Simulation summary

| Compound | Symmetry | observed | Theory | Cohesive energy per atom with spin-orbit coupling (SOC) [eV/atom] |
|---|---|---|---|---|
| tungstenite (WS2) | P6_3/mmc, No. 194 | cohesive energy 5.78 eV per atom | r2SCAN+rVV10 | 5.60 |
| CuWO3F2 | P21/m | - | r2SCAN | 5.23 |
| WO(SO4)2 | P21/c | - | r2SCAN+rVV10 | 4.90 |
| M'-type LuTaO4 | - | - | r2SCAN | 7.36 |
| AlTaO4 | Pbcn | - | r2SCAN | 6.95 |
| TaNS | R-3m, No. 166 | - | r2SCAN+rVV10 | 6.51 |
| TaNbO4 | C2/m, No. 12 | - | r2SCAN | 7.02 |
| MgHfF6 | Fm-3m | - | r2SCAN | 5.62 |
| ReO3-type WO3 | - | WO3 (P21/c): cohesive energy 2439.8 kJ/mol, or 6.3217 eV per atom (atomisation enthalpy at 298 K) | r2SCAN | 6.28 |
| lithiowodginite (LiTa3O8) | - | - | r2SCAN | 6.94 |
| weberite-type La3TaO7 | - | - | r2SCAN | 7.19 |
| TaPNCl7 | P2_1/c, No. 14 | - | r2SCAN+rVV10 | 3.78 |
| Li5TaO5 | C2/m, No. 12 | - | r2SCAN | 5.22 |